Simulation summary

Crystal, System, Method, Remark, Nuclear quadrupole coupling constant of ¹⁷O [MHz], EFG asymmetry parameter η
ferroelectric orthorhombic HfO₂, "lanthanum replacing hafnium paired with magnesium replacing hafnium, charge 0, spin 1/2, about C1 symmetry, nucleus: O with 2 Hf at 2.03 Å and 1 La at 2.37 Å, 2.54 Å from the atom with the most spin", hybrid DFT (HSE06), "the electron may be partly the host's own; the sign means little, as η is near 1", 1.01, 0.93